Simulation summary

FHOZn (Pmn21, No. 31) / GW (G0W0 from r2SCAN) / theoretical band gap: 5.70 eV [measured: FHOZn (Pna21): optical gap 3.25 eV (298 K, indirect transition assumed, UV-Vis Tauc plot)]